- Sc$_5$Al$_3$Ir$_4$Co$_2$Ni$_2$ in Pm: HSE06 (remark: doubtful: it includes the strain energy of another functional's geometry) mixing energy relative to Sc$_4$Ir$_2$CoNi and Al$_4$Ir$_2$CoNi in the R-3m structure -118.5 meV/atom